Calculated properties

r2SCAN-D4//ωB97X-D3(BJ) run on dissociative electron attachment to gas-phase InH₃(OH₂) giving InH₂(OH₂)⁻ (a weakly bound complex of fragments) + H (remark: not checked against measurements) finished: thermochemical threshold at 0 K = 1.54 eV
ωB97M-V//ωB97X-D3(BJ) run on gas-phase dissociative ionization e⁻ + SnH(vinyl) → Sn(vinyl)⁺ + H + 2 e⁻ (remark: not checked against measurements) finished: thermochemical threshold at 0 K = 9.31 eV
PBE0-D3(BJ)//ωB97X-D3(BJ) run on gas-phase ion-pair formation e⁻ + BMe2F → BMe2⁺ + F⁻ + e⁻ (remark: not checked against measurements) finished: thermochemical threshold at 0 K = 9.96 eV
ωB97M-V//ωB97X-D3(BJ) run on the gas-phase dissociative electron attachment e⁻ + As(CF3) → As + CF3⁻ (remark: not checked against measurements) finished: thermochemical threshold at 0 K = 0.57 eV